Calculated properties

trigonal CuF$_6$NaPb (P312) / r2SCAN / electron band mass: 5.60 m_e